Calculated properties

monoclinic NpTl₂RbCl₈ (P2/m) / r2SCAN+rVV10 / formation energy: -1.71 eV per atom
tetragonal SnCaRb₂O₄ (I4̄) / HSE06 / calculated band gap: 4.32 eV
tetragonal Pd₅CrAs (P4/mmm) / r²SCAN / formation energy: -0.30 eV per atom
MgPb2As2 (Cmc21) / r2SCAN+rVV10 shifted to the HSE06 gap / calculated onset above band gap: 0.40 eV / onset of direct absorption at 10 per μm: 1.11 eV / direct absorption at 589 nm: 56 per μm / efficiency of an ideal solar cell 0.5 μm thick by direct absorption: 5.6 %
C19H15F3N2 (P-1) / r2SCAN+rVV10 / nearest neighbours (C–H): 1.08 Å / nearest neighbours (C–N): 1.29 Å / nearest neighbours (C–C): 1.34 Å / nearest neighbours (C–F): 1.34 Å / nearest neighbours (N–N): 1.37 Å
tetragonal AuBaTe₂ (I4̄2d) / r2SCAN+rVV10 / interband ε2 (0.5 eV): 15 / interband ε2 (0.75 eV): 3.0 / interband ε2 (1 eV): 2.0 / interband ε2 (1.25 eV): 3.1 / interband ε2 (1.5 eV): 11 / interband ε2 (2 eV): 5.2
monoclinic BaRbSbSe₄ (P2₁/m) / r2SCAN+rVV10 / quadrupole coupling size (Ba): 30.9 MHz / highest NQR line (Ba): 16.0 MHz / field gradient Vzz (Sb): 3.21 ×10²¹ V/m² / field gradient's asymmetry (Sb): 0.28 / quadrupole coupling size (Sb): 42.1 MHz / highest NQR line (Sb): 12.4 MHz
rhombohedral Ti₈NiCu₃S₁₆ (R3m) / r²SCAN / resistivity times mean free path along worst axis: 39.1 ×10⁻¹⁶ Ω m² / spin polarisation of current: 37 %
triclinic CdCuF₅ (P1̄) / r²SCAN / distance to the next valence band of its spin: 0.22 eV
orthorhombic VBaN₃ (Cmcm) / r²SCAN / states at the Fermi level: 0.12 per eV per atom
RaSnS2 (P21/c) / r2SCAN+rVV10 / energy above hull: 0.0 meV/atom / cohesive energy: 4.29 eV/atom / density: 5.55 g/cm³ / formation energy with spin-orbit coupling: -1.458 eV/atom
triclinic C₈H₆ClN₃O₂S₄ (P1̄) / r2SCAN+rVV10 / nearest neighbours (C–H): 1.09 Å / nearest neighbours (C–N): 1.16 Å / nearest neighbours (C–O): 1.23 Å / nearest neighbours (C–C): 1.41 Å / nearest neighbours (O–S): 1.52 Å / nearest neighbours (N–S): 1.62 Å
monoclinic C₁₄H₁₀Cl₄ (P2₁) / r2SCAN+rVV10 / elastic constant (C44): 5.4 GPa / elastic constant (C55): 3.3 GPa / elastic constant (C66): 7.8 GPa / elastic constant (C15): -0.3 GPa / elastic constant (C25): 0.4 GPa / elastic constant (C35): -2.9 GPa
VCoRhZn (P4mm) / r²SCAN / largest spin moment within a sphere: 1.53 μB
Nb4WMo3 (P4/mmm) / r²SCAN / unscreened plasma energy of free electrons: 7.98 eV / least unscreened plasma energy over polarisations: 7.62 eV / lowest plasmon: 11.59 eV / plasmonic quality −ε1/ε2 at 633 nm: 0.19 / sunlight absorbed by an opaque piece: 32 % / daylight through a 10 nm film: 21 %
hexagonal Al₃Au₂RhHf₃ (P6̄2m) / r²SCAN / plasma frequency: 3.03 eV / rms Fermi velocity: 4.15 ×10⁵ m/s / resistivity times mean free path: 24.8 ×10⁻¹⁶ Ω m² / lowest plasma frequency: 2.27 eV / highest plasma frequency: 4.15 eV / resistivity times mean free path along best axis: 12.4 ×10⁻¹⁶ Ω m²
cubic PrBa₂SbO₆ (Fm3̄m) / r²SCAN / shear modulus: 64.7 GPa / Young's modulus: 167 GPa / Poisson ratio: 0.29 / density: 6.52 g/cm³ / hydrostatic bulk modulus: 135 GPa / universal anisotropy index: 0.84; vs measured: density = 6.676 g/cm³
monoclinic VTiNaS₄ (Cm) / r²SCAN / volume: 20.3 Å³ per atom
tetragonal TaCu₂AgS₄ (P4̄2m) / r²SCAN / gap slope with pressure: -20.1 meV/GPa / calculated gap slope with log volume: 0.70 eV / calculated least direct gap slope with log volume: 0.62 eV / hydrostatic bulk modulus: 34.6 GPa
Y2MnRu3 (R-3m) / r²SCAN / magnetic moment: 0.40 μB per atom
monoclinic InMnTeO₆ (Pc) / r2SCAN+U / mean spins with what they induce (Mn): 4 μB
trigonal RbFeS₂O₈ (P3̄) / HSE06 / calculated least direct gap: 3.73 eV
Zn3AsI3 (Pm) / r2SCAN+rVV10 / electron density of states mass: 0.18 m_e / effective density of conduction states at 300 K: 1.9e+18 per cm³ / distance to the next conduction band: 0.51 eV / hole mass: 0.47 m_e / hole density of states mass: 0.87 m_e / effective density of valence states at 300 K: 2e+19 per cm³
Er2MnC4 (P-1) / r²SCAN / bulk modulus: 135 GPa